DFT-PBE predicts that LaYGa2O6 (R32) (at 5 GPa) has a mean electron mass of 0.51 electron masses.
mBJ predicts that InAlO3 (R32, no. 155) (-2.25% biaxial strain in the (11-20) plane) has a mean electron mass of 0.35 electron masses.
DFT-PBE predicts that GeSi3O8 (Cmmm, no. 65) (+2.4% biaxial strain in the (001) plane) has a mean electron mass of 0.39 electron masses.
DFT (LDA) gives ZrSn2GeSi2N8 (Pm, no. 6) (-1.5% uniaxial strain along [001]) a mean electron mass of 0.32 electron masses.
AM05 predicts that GeSiO4 (P-42_1m, no. 113) has a mean electron mass of 0.36 electron masses.
revPBE+D3(BJ) predicts that AgBiSeTe (R3m, no. 160) (+1.2% biaxial strain in the (11-20) plane) (remark: doubtful: the k-points may have missed a band edge, or a crossing of bands) has a mean electron mass of 0.41 electron masses.
mBJ predicts that CaMgNH (I-4m2) has a mean electron mass of 0.58 electron masses.
DFT-PBEsol predicts that Mg2ZnHgSTe3 (Pmm2, no. 25) has a mean electron mass of 0.11 electron masses.
optB88-vdW gives Ga2B2N3As (Pmm2, no. 25) a mean electron mass of 0.36 electron masses.
DFT-PBE gives GaCl2 (Pnna, no. 52) (+1.5% biaxial strain in the (001) plane) a mean electron mass of 1.20 electron masses.
r²SCAN+D3(BJ) predicts that 3R-WS2 has a mean electron mass of 0.56 electron masses.
DFT-PBEsol predicts that SrBaTi2O6 (P4/mmm, no. 123) (+2% biaxial strain in the (001) plane, other dimensions held) has a mean electron mass of 0.58 electron masses.
AM05 predicts that K8SeS3 (Pm-3m, no. 221) has a mean electron mass of 0.35 electron masses.
mBJ gives CdSnO3 (Pnma) (+2.25% uniaxial strain along [010]) a mean electron mass of 0.28 electron masses.
DFT-r2SCAN gives Pb3S2Se (P-3m1, no. 164) (remark: doubtful) a mean electron mass of 0.15 electron masses.
DFT-PBE gives zinc-blende SiSn (+2% uniaxial strain along [111]) (remark: doubtful: the gap is so narrow that the bands may be inverted) a mean electron mass of 0.02 electron masses.
vdW-DF-cx predicts that Hf2ZrGeSi2N8 (C2) (+2% uniaxial strain along [010]) (remark: doubtful: the differences between the cells may be largely numerical noise or rounding) has a mean electron mass of 0.65 electron masses.
DFT (LDA) gives Hf2Sn2PtS10 (P3m1, no. 156) a mean electron mass of 0.46 electron masses.
DFT-PBE gives Ge3SiO8 (C2, no. 5) (+3% uniaxial strain along [100], other dimensions held) a mean electron mass of 0.53 electron masses.
DFT (LDA) predicts that Na2TaNbO6 (Amm2, no. 38) has a mean electron mass of 2.03 electron masses.
optB88-vdW predicts that W2Mo2SeTe7 (P3m1, no. 156) (-1% biaxial strain in the (0001) plane) (remark: doubtful) has a mean electron mass of 0.71 electron masses.
DFT-PBE predicts that Sn3GeO8 (Cmmm, no. 65) (+2% uniaxial strain along [010]) has a mean electron mass of 0.16 electron masses.
revPBE predicts that Mg2SnGeO6 (R3, no. 146) has a mean electron mass of 0.31 electron masses.
vdW-DF-C09 gives PbSnSSe (Amm2, no. 38) (+0.8% uniaxial strain along [100]) (remark: doubtful) a mean electron mass of 0.12 electron masses.
DFT-r2SCAN gives Ga5AlN6 (R3, no. 146) a mean electron mass of 0.21 electron masses.
DFT-PBE gives MgSc2SiO6 (P-6m2, no. 187) a mean electron mass of 0.62 electron masses.
rev-vdW-DF2 gives H2S (P4_2nm, no. 102) a mean electron mass of 0.36 electron masses.
DFT-PBEsol gives Ba2TiPbO6 (Amm2, no. 38) (+1.2% biaxial strain in the (100) plane) a mean electron mass of 0.78 electron masses.
MS2 gives PbSe (I4/mmm, no. 139) a mean electron mass of 0.13 electron masses. Experiment gives PbSe (Fm-3m) an electron mass of 0.07 m_e (300 K).
DFT-PBEsol gives GaAl3N4 (P-43m, no. 215) (+1.6% biaxial strain in the (001) plane) a mean electron mass of 0.47 electron masses.
DFT-PBEsol predicts that BAlN2 (P-4m2) (-1.5% biaxial strain in the (001) plane, other dimensions held) has a mean electron mass of 0.43 electron masses.
DFT (LDA) predicts that Ba3HfZr2O9 (Amm2, no. 38) (on the lattice of Ba3HfTi2O9) has a mean electron mass of 0.45 electron masses.